Computed values

indium gallium oxide (amorphous, 1 In per 5 Ga), O atom (bonded to 2 In and 1 Ga; 2.74 Å from the defect) at an O vacancy holding two H (charge 0; as two H on metals; the missing O was bonded to 1 In and 2 Ga; nearest metals Ga at 1.6 Å, Ga at 2.1 Å, In at 2.4 Å, Ga at 3.2 Å and Ga at 3.6 Å) / DFT (r2SCAN) (remark: not checked against measurements; a learned potential made the glass; with the core hole its sign may differ) / O 1s binding energy shift without final-state effects, relative to the O average in the defect-free film -0.38 eV / initial-state O 1s core-level binding energy shift relative to the same atom in the defect-free structure -0.08 eV
α-quartz GeO2 (#152), gold atom occupying a germanium lattice site (Au_Ge) / DFT (r2SCAN) / shortest Au–O separation, defect charge -1 1.99 Å / Au displacement from the ideal lattice site, charge state -1 0.12 Å / shortest Au–O separation, defect charge -3 2.02 Å / Au displacement from the ideal lattice site, charge state -3 1.15 Å
Si2N2O (#36), carbon–nitrogen complex (C_N–N_O), in its lowest form at each charge / hybrid DFT (HSE06) (remark: the supercell may bias an open shell's anisotropy; not checked against measurements) / lowest principal value of the force dipole tensor at defect charge q = +1, Fermi level at the top of the valence band (positive when it dilates the crystal) -20.4 eV / middle of the three eigenvalues of the elastic dipole P, charge state q = +1, Fermi level pinned at the VBM, P > 0 for expansion -0.6 eV / P_max(q = +1, E_F = E_VBM), largest eigenvalue of the elastic dipole tensor (positive = expansion) 9.7 eV
gallium zinc oxide (amorphous, 1 Ga per 1 Zn), Ga atom (bonded to 4 O; 3.71 Å from the defect) at interstitial H (charge +1; as a hydroxyl; nearest metals Ga at 2.4 Å, Zn at 2.7 Å, Ga at 2.8 Å, Zn at 2.8 Å and Ga at 3.4 Å) / DFT (r2SCAN) (remark: such values missed their lab check; a learned potential made the glass) / ⁷¹Ga quadrupolar coupling constant C_Q -17.2 MHz / η_Q 0.82
6-atom ruthenium nucleus on the clean monoclinic WO3(001) surface, unreacted with the surface / r2SCAN+rVV10 (remark: this method missed its lab check; may include a change of the surface itself; the flat form isn't level) / E_upright/heaped − E_flat -3.02 eV
wurtzite BeO, interstitial palladium atom (Pd_i) / r2SCAN with HSE06 band edges (remark: a lower state may be missing) / zero-phonon transition energy for electron capture by the q = +1 defect 5.38 eV / relaxation energy for electron capture in charge state +1 1.29 eV / average vibrational quantum for electron capture by a centre of charge +1 97 meV / classical electron capture barrier ΔE_b (initial charge +1) 3.25 eV / emission FWHM at room temperature for electron capture in charge state +1 0.85 eV
bare (0001)-oriented slab of hexagonal La2O3, Si atom (bonded to N and 3 C; one of 2 alike) of intact adsorbed SiMe3(NHSiMe3), coverage 0.83 per nm² / r2SCAN ΔSCF on r2SCAN+rVV10 geometries (remark: its lab check passed, but had no case like this; a little less sure, as it converged slowly) / Si 2p3/2 BE (vs. E_vac of the adsorbate-free surface, one-point calibration to experiment) 105.46 eV
aqueous Si(CH2SiH3)(OH)2-NHSiH3 + H2F3⁻ reaction (Si–N cleavage, SiCN cluster model), 3 further explicit waters, etchant at 1 mol/L, associative path / ωB97M-V/SMD//B3LYP-D4 (remark: this method missed its lab check) / ΔG of the reactant complex vs. separated reactants (25 °C) 29.9 kJ mol⁻¹ / ΔG of TS1 for Si-F bond formation at 25 °C with respect to the separate reactants 53.6 kJ mol⁻¹ / G_rel of the intermediate (adduct, 25 °C, separated reactants as reference) -3.5 kJ mol⁻¹ / relative free energy of the product complex (PC) at 25 °C, with the sum of the isolated reactants set to zero -37.3 kJ mol⁻¹
Hf (P63/mmc), Cl trapped at a vacancy, Cl next to 5 Hf / DFT (r2SCAN) / d_min(Cl-Hf) 2.47 Å / Cl offset from the closest perfect-lattice Hf position (a vacancy) 1.69 Å
indium zinc oxide (amorphous, 1 In per 5 Zn), Zn atom (bonded to 4 O; 3.69 Å from the defect) at interstitial H (charge -1; as H on metal; nearest metals Zn at 1.7 Å, Zn at 1.7 Å, Zn at 2.9 Å, Zn at 3.1 Å and Zn at 3.2 Å) / DFT (r2SCAN) (remark: not checked against measurements; a learned potential made the glass; usually not the lowest form at this charge; without the cell's charged background, about 0.2 eV higher per unit of positive charge; with the core hole its sign may differ) / Zn 1s binding energy shift without final-state effects, relative to the Zn average in the defect-free film 0.09 eV / initial-state Zn 1s core-level binding energy shift relative to the same atom in the defect-free structure 0.04 eV
amorphous InGaZnO4 with 6.9 OH per nm², band of the bend of OH bonded to Ga (one mode per cell) at the reacting site before the step O-H* + O-SiMe2(NMe2)* → (O)2SiMe2* + HNMe2 (earlier: SiMe2(NMe2)2 binds at O-H and loses NMe2 as HNMe2), 1.2 nm² cell / rev-vdW-DF2 (remark: not checked against measurements; one small patch, and a learned potential made the glass) / IR intensity per cell with the field normal to the surface 8.7 km/mol
BaZrO3 (#221), cubic perovskite structure, in tension along [111], other stresses relaxed / DFT (r2SCAN) / transverse strain ε_[1-10] under an applied tensile strain of 1% -0.3 % / transverse strain ε_[1-10] under an applied tensile strain of 2.5% -0.7 % / transverse strain ε_[1-10] under an applied tensile strain of 5% -1.3 %
non-crystalline In–Ga–Zn oxide with [In]:[Ga]:[Zn] = 2:1:1, O atom (bonded to 2 In and 1 Ga at 1.81 to 2.18 Å), defect-free, quenched sample 8 / r2SCAN with semicore states (remark: such values missed their lab check; a learned potential made the glass) / ¹⁷O NMR quadrupolar coupling parameter C_Q 4.43 MHz
non-crystalline In–Ga–Zn oxide with [In]:[Ga]:[Zn] = 4:1:1, In atom (bonded to 5 O; 3.74 Å from the defect) at interstitial H (charge -1; as H on metal; nearest metals Zn at 1.7 Å, In at 1.8 Å, Ga at 2.8 Å, In at 3.3 Å and In at 3.4 Å) / DFT (r2SCAN) (remark: such values missed their lab check, which had only other elements; a learned potential made the glass; usually not the lowest form at this charge) / ¹¹⁵In NQCC (C_Q) 122 MHz / η_Q 0.50
V_O defect in amorphous In-W-Zn oxide, In/W/Zn = 3/1/2, Fermi level at the conduction band minimum, against ½O2 / HSE06 (relaxed in HSE06) (remark: a learned potential made the glass; not checked against measurements; single trapped electrons weren't searched, and may be lower in hybrids) / standard deviation of the defect formation energy across sites (q = +2) 0.51 eV
product complex (PC) for NiCl2 + HI → NiClI + HCl (protolysis, gas phase), triplet / ωB97M-V//ωB97X-D3(BJ) (remark: not checked against measurements) / enthalpy minus the summed enthalpies of the isolated reactants, all at 298 K -51.6 kJ mol⁻¹
2H-WS2 (P63/mmc) with Sn on 4.17% of the W sites (7.7×10²⁰ cm⁻³), bulk layered crystal, periodic array of neutral dopants, at the undoped r2SCAN+rVV10 lattice, no spin-orbit coupling / HSE06 on r2SCAN+rVV10 geometries (remark: not checked against measurements; its carriers are neither clearly free nor bound; the valence band edge is ill-defined) / calculated mean energy of the in-gap impurity band above the valence band maximum 0.22 eV / calculated lowest energy of the dopant-induced band in the gap, referenced to the top of the valence band 0.00 eV / calculated E_top − E_VBM for the impurity band in the gap 0.29 eV / fractional occupancy f of the in-gap impurity band 14 % / fraction of the in-gap impurity band localized on Sn 4 % / fraction of the in-gap impurity band localized on the nearest neighbors of Sn 7 %
reaction [Sb(OH)4]⁻(aq) + C6H8O7(aq) ⇌ [Sb(C6H4O7)(H2O)2]⁻(aq) + 2 H2O, ligand, in any protonation state: citrate / PBE0-D3(BJ)/SMD//B3LYP-D4 with no outer waters (remark: not checked against measurements, and ωB97M-V/SMD's mean absolute error on binding constants is 9.3 log units) / log_10 K (25 °C) 15.4
luzonite Ga3AlAs4 (P-43m), vanadium (V, which isn't a vacancy) on Ga's site, an ordered alloy / hybrid DFT (HSE06) (remark: this method missed its lab check on levels) / emission FWHM at room temperature for hole capture in charge state -1 0.23 eV
Zn2SnO4 (P4122) with Sb at 3.1×10²¹ cm⁻³ on 12.5% of Zn sites, periodic array of neutral dopants, site beside 4 O, at the undoped r2SCAN lattice, site symmetry 2, no spin-orbit coupling / TASK on r2SCAN geometries (remark: not checked against measurements) / calculated band center of the Sb s-derived in-gap state above the valence band edge 1.20 eV / calculated lower edge of the Sb s gap level relative to the VBM 0.51 eV / calculated upper edge of the Sb s impurity band in the gap, above the VBM 1.60 eV / occupancy of the Sb s gap level 100 % / share on Sb of the Sb s level in the gap 30 %
the reaction SiH4* + Cl* → SiH3* + HCl* on Si-terminated NiSi2(111) precovered with 9.5 Cl per nm², 1.15 nm² cell / RPBE//rev-vdW-DF2 (remark: the surface itself rearranges; the layer rearranges into a higher form than its reference, and a lower one may exist; the barrier may be too high, as the path starts above the reactants' lowest state) / E_a of the reverse step, with the products adsorbed apart as the reference 2.91 eV
α-cristobalite SiO2(101) with 4.9 single silanols per nm², band of the Si-O stretch of OH bonded to Si (mixed with the bend of OH bonded to Si; motion of the slab's own bonds; the lower in wavenumber of 2 such; 2 modes per cell) at the reacting site before the step O-H* + Ir(MeCp)(chd) → O-Ir(chd)* + MeCpH (chd = 1,3-cyclohexadiene), 1.6 nm² cell / DFT-PBEsol / avg. bond length (stretching bonds) 1.642 Å
LaF3 (0001), ligand transfer F* + AlCl(CH3)2 → CH3* + AlFCl(CH3), which hands CH3 to a top La atom (originally bonded to 9 F; already with 2 CH3 in place of as many F), 1.33 nm² cell / r2SCAN+rVV10 (remark: this method missed its lab check on barriers; a higher saddle may lie on the way) / reaction barrier with respect to the adsorbed reactant 2.08 eV / E_TS − E_separated reactants 0.20 eV / reverse activation energy from the adsorbed products 1.19 eV
GaN(0001), with three Cl for every four top Ga atoms, one impact of a neutral 15 eV Ar atom, incident along the normal, on a line that passes 1.42 Å from Cl 1.8 Å above the top and 0.16 Å from Ga 0.1 Å below the top, slab at 0 K / r2SCAN molecular dynamics (remark: not checked against measurements; one trajectory, not a mean) / Ar kinetic energy after reflection 2.29 eV / fraction of incident energy retained by the reflected Ar 15.3 % / polar exit angle θ_f of scattered Ar, measured from the normal 14 deg / scattering angle θ of reflected argon (from the direction of incidence) 166 deg